{"compound": "AlNi4Y2Si3", "space_group": "P-4m2", "system": "(103) slab, without spin polarization", "method": "r²SCAN", "E_surf [J m-2]": 1.8}